* rock-salt SmTe (space group Fm-3m), 4f electrons in the valence: r2SCANh spin contribution to the Sm magnetic moment 5.91 μ_B